{"compound": "diffusion of W along the Σ9 (221)[1-10] symmetric tilt grain boundary of fcc Ir", "method": "RPBE", "remark": "the same calculation in r2SCAN missed its lab check", "relative energy of substitutional W, referenced to the most stable W state there [eV]": 0.00, "energy of the W–vacancy complex on Ir sites above the most stable W configuration there [eV]": 1.20, "E(W interstitial or interstitialcy) − E(most stable W state there) [eV]": 2.63}
{"compound": "W diffusion along the Σ5 (210)[001] symmetric tilt grain boundary in fcc Rh", "method": "DFT (r2SCAN)", "remark": "this method missed its lab check", "relative energy of substitutional W, referenced to the most stable W state there [eV]": 0.00, "energy of the W–vacancy complex on Rh sites above the most stable W configuration there [eV]": 1.06, "E(W interstitial or interstitialcy) − E(most stable W state there) [eV]": 1.17}